Simulation summary

Within r2SCAN+rVV10, Ac2GeI2 (R-3m) is found to have a me* of 0.47 m0.
Li2La2AsI5 (Cmmm) was studied in r2SCAN+rVV10, where its me* equals 0.28 m0.
Lu3InO6 (Ia-3) was studied in r²SCAN, where its me* equals 0.36 m0.
RuBi4Br2 (C2/m) was studied in r2SCAN+rVV10, where its me* equals 0.56 m0.